Computed values

crystal & case & method & remark & result \\
\hline
organosilicate glass (SiCOH) with CH3/Si = 1 (Si22C22O33H66 model) & reaction Si-CH3 + NH3 → Si-NH2 + CH4 of one molecule with one Si-CH3 bond, one representative site, d(Si–C) = 1.84 Å, attacked Si bound to 3 O + 1 C, leaving C to 3 H + 1 Si, ∠Si–C–X = 109°, 111°, 113° & PBE0-D3(BJ) on r2SCAN+rVV10 geometries & the glass is a bond-switching model & computed band gap Eg at Γ of the pristine host (no molecule present) 7.66 eV; computed Γ-point electronic gap of the cell in the initial state (molecule in place, not yet reacted) 7.30 eV; computed HOMO–LUMO gap of the transition-state cell at Γ 5.53 eV; computed cell bandgap at the Γ point after the reaction 7.33 eV \\
amorphous SiN:H containing 20 at.% hydrogen (modeled as Si44N62H26) & reaction Si-H + H2 → Si-H + H2 of one molecule with one Si-H bond, for one reaction site picked to give a low-energy product, where H bonded to 1 Si is displaced from Si bonded to 1 H and 3 N, breaking a 1.47 Å bond & r2SCAN+rVV10 & the glass is a bond-switching model & computed band gap Eg at Γ of the pristine host (no molecule present) 4.00 eV; computed Γ-point electronic gap of the cell in the initial state (molecule in place, not yet reacted) 4.16 eV; computed HOMO–LUMO gap of the transition-state cell at Γ 3.90 eV; computed cell bandgap at the Γ point after the reaction 4.00 eV \\
Al2SiO5 in non-crystalline form & reaction Si-O + H2O → Si-OH + H-O of one molecule with one Si-O bond, one scissile bond (1.61 Å, chosen for a low TS), attacked Si center bound to 4 O, leaving-group O to 1 Si and 1 Al at 122° to the scissile bond & r2SCAN+rVV10 & a learned potential made the glass & computed band gap Eg at Γ of the pristine host (no molecule present) 4.53 eV; computed Γ-point electronic gap of the cell in the initial state (molecule in place, not yet reacted) 4.47 eV \\
HfO2 in non-crystalline form & reaction Hf-O + HCl → Hf-Cl + H-O of one molecule with one Hf-O bond, for one 2.21 Å Hf–O bond chosen for its low-energy transition state, attacked Hf coordinated by 7 O, leaving O by 3 Hf, Hf–O–Hf angles 93° and 122° to that bond & r2SCAN+rVV10 & a learned potential made the glass & computed band gap Eg at Γ of the pristine host (no molecule present) 4.43 eV \\
BSG (Si30B8O72, B:Si = 4:15) & reaction Si-O + H2O → Si-OH + H-O of one molecule with one Si-O bond, breaking one 1.62 Å bond, chosen for its low saddle-point energy, between an attacked Si with 4 O ligands and a leaving O linking 2 Si at an angle of 149° & r2SCAN+rVV10 & the glass is a bond-switching model & computed band gap Eg at Γ of the pristine host (no molecule present) 6.21 eV; computed Γ-point electronic gap of the cell in the initial state (molecule in place, not yet reacted) 5.82 eV; computed HOMO–LUMO gap of the transition-state cell at Γ 5.99 eV; computed cell bandgap at the Γ point after the reaction 6.22 eV \\
hydrogenated amorphous silicon (a-Si:H) containing 10% hydrogen (H12Si108 supercell) & reaction Si-Si + NH3 → Si-NH2 + H-Si of one molecule with one Si-Si bond, for a typical Si–Si bond of 2.36 Å, with 4 Si neighbors on the attacked atom and 4 on the leaving atom, whose other bonds make angles of 88°, 102° and 111° with this bond & PBE0-D3(BJ) on r2SCAN+rVV10 geometries & a learned potential made the glass; a higher saddle may lie on the way & computed HOMO–LUMO gap of the transition-state cell at Γ 2.23 eV \\
amorphous Si3N4 & reaction Si-N + HCl → Si-Cl + H-N of one molecule with one Si-N bond, at one 1.66 Å bond picked for a low product, with the attacked Si bonded to 4 N, and the leaving N to 3 Si at angles of 113° and 121° to the bond & PBE0-D3(BJ) on r2SCAN+rVV10 geometries & a learned potential made the glass; the molecule splits at another bond first; the attacked bond doesn't fully break & computed cell bandgap at the Γ point after the reaction 5.30 eV \\
BPSG dielectric containing three boron and two phosphorus atoms per 14 silicon atoms (represented by Si28B6P4O75) & reaction Si-O + HF → Si-F + H-O of one molecule with one Si-O bond, breaking one 1.6 Å bond, chosen for its low saddle-point energy, between an attacked Si with 4 O ligands and a leaving O linking 2 Si at an angle of 138° & r2SCAN+rVV10 & the glass is a bond-switching model & computed band gap Eg at Γ of the pristine host (no molecule present) 5.61 eV; computed Γ-point electronic gap of the cell in the initial state (molecule in place, not yet reacted) 5.62 eV; computed cell bandgap at the Γ point after the reaction 5.60 eV \\